Computed values

formula & case & theory & remark & lower bound on log10(r$_{uptake}$ on Ru(0001) / r$_{uptake}$ on SnO$_2$) at 150 °C & lower bound on log10(r$_{uptake}$ on Ru(0001) / r$_{uptake}$ on SnO$_2$) at 250 °C & lower bound on log10(r$_{uptake}$ on Ru(0001) / r$_{uptake}$ on SnO$_2$) at 350 °C & upper bound of log_10(r_Ru(0001)/r_SnO$_2$), r = uptake rate, at 150 °C & upper bound of log_10(r_Ru(0001)/r_SnO$_2$), r = uptake rate, at 250 °C & upper bound of log_10(r_Ru(0001)/r_SnO$_2$), r = uptake rate, at 350 °C \\
\hline
bare Ru(0001) versus hydroxylated rutile SnO2(110), with 4.7 terminal OH and 4.7 bridging OH per nm² & initial uptake of tricarbonyl(trimethylenemethane)ruthenium with no inhibitor, under 10 Pa of precursor & transition-state theory on rev-vdW-DF2//r²SCAN+rVV10 (no better than guessing on published processes) & this method missed its lab check on sticking probabilities; first steps on ideal surfaces, not a film's selectivity; the limits are for a further step that takes 1 s or no time; this approach missed its lab check on selectivity; uptake on Ru(0001) may be too high & 13.5 & 11.8 & 10.7 & 17.7 & 15.9 & 13.9 \\